formula  space group  system  functional  remark  result
AlBNAs  R3m  -1.5% biaxial strain in the (0001) plane  CHGNet 0.3.0 (machine-learned potential)  -  energy relative to the unstrained structure 2.565 meV/atom; average in-plane stress (tensile positive) -2.194 GPa
P-copper tungsten sulfide  -  +1.5% biaxial strain in the (001) plane  PBE+D3(BJ)  -  energy relative to the unstrained structure 3.642 meV/atom; average in-plane stress (tensile positive) 1.811 GPa
AsIn4P3  Amm2  -2% uniaxial strain along [001]  GGA-PBEsol  -  energy relative to the unstrained structure 1.742 meV/atom; stress along the uniaxial loading direction (positive for tension) -1.037 GPa
MnO  R-3m  -1% biaxial strain in the (0001) plane  PET-OMat-S (machine-learned potential)  doubtful  energy relative to the unstrained structure 1.817 meV/atom; average in-plane stress (tensile positive) -2.589 GPa